Simulation summary

InGa$_3$P$_2$Sb$_2$ [C2, monoclinic] by PET-OMAD-S (machine-learned potential) → Debye temperature from elastic constants 278.6 K
BaCdOS [P6$_3$mc, hexagonal], (11$\bar{2}$0) slab, 4.2 Å film by HISS → calculated direct band gap 3.862 eV
Sc$_2$ZnAl$_3$ [Pmm2, orthorhombic], Li dopant on a Zn site (Li$_{\mathrm{Zn}}$), 25% Li by MVS → electronic DOS in a window of about ±0.4 eV centered on the Fermi energy 0.468 states/eV per atom
NbSn$_2$S$_6$ [C2/m, monoclinic] by LDA (remark: doubtful: it includes the strain energy of another functional's geometry) → ΔE$_f$ -0.67 eV per atom
WPt$_6$In [P4/mmm, tetragonal], Ga dopant on an In site (Ga$_{\mathrm{In}}$), 1 in 4 by SevenNet-l3i5 (machine-learned potential) → substitution energy E$_{sub}$ -0.06 eV
Ca$_4$Sb$_2$N [I4/mmm, tetragonal] by PBEsol → elastic stiffness c33 99.01 GPa, elastic stiffness c44 14.37 GPa, Voigt-Reuss-Hill Poisson ratio ν$_{VRH}$ 0.287, longitudinal sound speed in the polycrystalline material 4.628 km s⁻¹, polycrystalline transverse sound velocity 2.528 km s⁻¹, Debye temperature from elastic constants 285.9 K
CsCuSe$_4$ [P2$_1$2$_1$2$_1$, orthorhombic], neutral Se vacancy (V$_{\mathrm{Se}}$) (next to 1 Cu and 1 Se), 48-atom cell by DD-r2SCANH → calculated width of the largest electronic gap close to E$_F$ 1.371 eV, calculated HOMO-LUMO gap 1.371 eV
Mo$_3$Se$_4$Te$_2$ [Cm, monoclinic] by r2SCAN+rVV10 (remark: doubtful) → electron band mass 0.62 m₀
AgAu$_3$In$_8$ [P422, tetragonal] by HSE06 → maximum phonon frequency at Γ (simulation cell) 151.4 cm⁻¹, enthalpy of mixing ΔH$_{mix}$ from the I4/mcm end members AgIn$_2$ and AuIn$_2$ -4.440 meV per atom
Nb$_2$Ru$_3$Al [P4/mmm, tetragonal], (101) slab, 11.7 Å film by BEEF-vdW (remark: doubtful: it includes the strain energy of another functional's geometry) → specific surface energy 2.77 J m-2
CaLa$_9$Y$_2$ [P4/mmm, tetragonal], neutral interstitial Y (Y$_{\mathrm{i}}$), 24-atom cell by MVS → electronic DOS in a window of about ±0.4 eV centered on the Fermi energy 1.201 states/eV per atom
Ti7MoC4 [R3m], neutral C vacancy (next to 6 Ti), 24-atom cell, from the pure elements by HSE06 (remark: doubtful: it includes the strain energy of another functional's geometry) → E$_f$ 3.15 eV
Ag2TlAsS4 [I222], (010) surface, 16.9 Å film by PBEsol → specific surface energy 0.16 J m-2
ScPdNi4 [F-43m], neutral Ni-on-Pd antisite, 24-atom cell, from the pure elements by TM (remark: doubtful: it includes the strain energy of another functional's geometry) → E$_f$ 0.89 eV
Mg$_3$Zn$_8$Ga [Cm, monoclinic], neutral Zn vacancy (V$_{\mathrm{Zn}}$) (site 5 of 6), 36-atom cell by HSE12 → electronic DOS in a window of about ±0.4 eV centered on the Fermi energy 0.234 states/eV per atom
ScAsTe [P4/nmm, tetragonal] by PBEsol (remark: without LO-TO splitting) → top zone-centre optical mode 232 cm⁻¹
Cd$_5$ZnO$_6$ [C2/m, monoclinic], (010) slab, 14.7 Å film by HISS → IP 5.51 eV
Ti$_3$Co$_2$Pd$_2$As$_4$ [Pm, monoclinic], Pt dopant on a Pd site (Pt$_{\mathrm{Pd}}$) (10-fold site), 1 in 6 by HSE03 → electronic DOS in a window of about ±0.4 eV centered on the Fermi energy 0.385 states/eV per atom
Ba$_3$Si$_2$As$_4$ [C2/c, monoclinic] by LDA (remark: doubtful: it includes the strain energy of another functional's geometry) → ΔE$_f$ -0.90 eV per atom
Heusler HfNi$_2$Al, neutral Al-on-Ni antisite defect (Al$_{\mathrm{Ni}}$), 32-atom cell by LDA → electronic DOS in a window of about ±0.4 eV centered on the Fermi energy 0.616 states/eV per atom
SrIr$_2$O$_6$ [P$\bar{3}$1m, trigonal] by r²SCAN (remark: doubtful) → mean nearest-neighbour (NN) distance of iridium for a coordination number of 6 1.967 Å
tetragonal tungstic oxide [P4/nmm, tetragonal], Li dopant on a W site (Li$_{\mathrm{W}}$), 12.5% Li by LAK (remark: doubtful: a missing or small moment may come from starting with too little spin, or none) → calculated width of the largest electronic gap close to E$_F$ 1.878 eV, calculated HOMO-LUMO gap 0.000 eV; vs experimental value: undoped WO3 (γ, monoclinic I): band gap = 2.6 eV (298 K)
carborundum (SiC) [P3m1, trigonal], Se dopant on a C site (Se$_{\mathrm{C}}$) (site 5 of 5), 1 in 20 by LDA (remark: doubtful: it includes the strain energy of another functional's geometry) → substitution energy E$_{sub}$ 3.50 eV
In2TiO3 [Pnma] by HSE06 → calculated E$_{gap}$ 1.70 eV
CaHgBr2 [R-3m] by r2SCAN+SOC → hole effective mass (harmonic mean over directions) 1.510 m₀
CdZn3S4 [Cm], (010) surface, 3.9 Å film by PBEsol → specific surface energy 0.37 J m-2
CoAgCu$_4$ [P4mm, tetragonal], (110) slab, 7.3 Å film by PET-OMat-S (machine-learned potential) → specific surface energy 1.40 J m-2
TiWCo$_3$Al$_3$ [P$\bar{4}$m2, tetragonal], Ni dopant on a Co site (Ni$_{\mathrm{Co}}$) (next to 4 Al, 4 Co and 4 W), 1 in 12 by r²SCAN → electronic DOS in a window of about ±0.4 eV centered on the Fermi energy 0.637 states/eV per atom, electron spin polarization in an energy window around E$_F$ -25.49 %, total spin magnetic moment of the cell 21.94 Bohr magnetons, largest atomic spin magnetic moment 1.780 Bohr magnetons
Ba2HfZrO6 [Fm-3m] by r²SCAN → unit-cell parameter a 8.370 Å
InGa7 [I4/mmm] by RPA@r2SCAN (remark: doubtful: the cell and its end members may not have kept one structure) → ΔE$_{mix}$ vs. I4/mmm In and I4/mmm Ga 28.29 meV per atom
Cu$_2$SiSe$_3$ [Imm2, orthorhombic], neutral Se-on-Cu antisite defect (Se$_{\mathrm{Cu}}$), 30-atom cell, from the pure elements by PBEsol → E$_f$ 1.78 eV
ramsdellite TiO2 [Pnma], (100) surface, 14.1 Å film by OFR2 → IP 7.80 eV; vs experimental value: TiO2 (phase not stated): ionisation energy = 7.3 eV